DFT results

MgPtSi (Pnma) | TM | volume: 15.7 Å³/atom
BeCu2GeS4 (I-4), -1.5% biaxial strain in the (001) plane | GW (G₀W₀@r²SCAN) | onset of strong absorption (10 per μm): 2.649 eV | reflectance at 589 nm: 25.33 % | refractive index at 589 nm: 3.026 | extinction coefficient at 589 nm: 0.005 | refractive index at 193 nm: 2.542 | extinction coefficient at 193 nm: 1.748
MnP-type tungsten phosphide, +0.75% uniaxial strain along [010] | r²SCAN | density of states within about 0.2 eV of the Fermi level: 0.371 states/eV per atom | energy relative to the unstrained cell: 0.651 meV/atom | uniaxial stress, positive in tension: 1.949 GPa
Ti5Cu4Al (P4/mmm), on the lattice of Ti5Ru4Al | r²SCAN+rVV10 | net moment: 0.40 μB/atom